First-principles data

## gaseous Ta(NtBu)(NMe2)3, name: (tert-butylimido)tris(dimethylamido)tantalum
ωB97M-V without VV10//ωB97X-D3(BJ) results
remark: not checked against measurements
mean static electronic polarizability volume α′: 31.2 Å3

## gaseous SnH2I2, name: dihydridodiiodotin
ωB97M-V without VV10//ωB97X-D3(BJ) results
remark: not checked against measurements
mean static electronic polarizability volume α′: 16.6 Å3

## gaseous SiH(OSiH3), name: hydrido(siloxo)silicon
ωB97M-V without VV10//ωB97X-D3(BJ) results
remark: not checked against measurements
mean static electronic polarizability volume α′: 9.10 Å3

## gaseous Rh(SiH3)(CO)4, name: tetracarbonyl(silyl)rhodium
ωB97M-V without VV10//ωB97X-D3(BJ) results
remark: not checked against measurements
mean static electronic polarizability volume α′: 18.3 Å3

## gaseous TiF3(OH), name: trifluoro(hydroxo)titanium
ωB97M-V without VV10//ωB97X-D3(BJ) results
remark: not checked against measurements
mean static electronic polarizability volume α′: 5.64 Å3

## gaseous GaCl2(Me-amd), name: dichloro(N,N'-dimethylacetamidinato)gallium
ωB97M-V without VV10//ωB97X-D3(BJ) results
remark: not checked against measurements
mean static electronic polarizability volume α′: 17.8 Å3

## gaseous SBr, name: sulfur monobromide
ωB97M-V without VV10//ωB97X-D3(BJ) results
remark: not checked against measurements
mean static electronic polarizability volume α′: 6.49 Å3

## gaseous BH2(OEt), name: ethoxyborane
ωB97M-V without VV10//ωB97X-D3(BJ) results
remark: not checked against measurements
mean static electronic polarizability volume α′: 6.87 Å3

## gaseous SnCl3Br, name: bromotrichlorotin
ωB97M-V without VV10//ωB97X-D3(BJ) results
remark: not checked against measurements
mean static electronic polarizability volume α′: 15.0 Å3

## gaseous MnMe(CO)2, name: dicarbonyl(methyl)manganese
ωB97M-V without VV10//ωB97X-D3(BJ) results
remark: not checked against measurements
mean static electronic polarizability volume α′: 13.5 Å3

## gaseous AlMe(SiH3), name: methyl(silyl)aluminium
ωB97M-V without VV10//ωB97X-D3(BJ) results
remark: not checked against measurements
mean static electronic polarizability volume α′: 13.5 Å3

## gaseous InMeI2, name: diiodo(methyl)indium
ωB97M-V without VV10//ωB97X-D3(BJ) results
remark: not checked against measurements
mean static electronic polarizability volume α′: 18.4 Å3

## gaseous NbFCl2, name: dichlorofluoroniobium
ωB97M-V without VV10//ωB97X-D3(BJ) results
remark: not checked against measurements
mean static electronic polarizability volume α′: 10.5 Å3

## gaseous VOF2, name: difluorooxovanadium
ωB97M-V without VV10//ωB97X-D3(BJ) results
remark: not checked against measurements
mean static electronic polarizability volume α′: 4.86 Å3

## gaseous MoO2(Me-amd)2, name: bis(N,N'-dimethylacetamidinato)dioxomolybdenum
ωB97M-V without VV10//ωB97X-D3(BJ) results
remark: not checked against measurements
mean static electronic polarizability volume α′: 26.1 Å3

## gaseous AlBr3, name: aluminium tribromide
ωB97M-V without VV10//ωB97X-D3(BJ) results
remark: not checked against measurements
mean static electronic polarizability volume α′: 13.0 Å3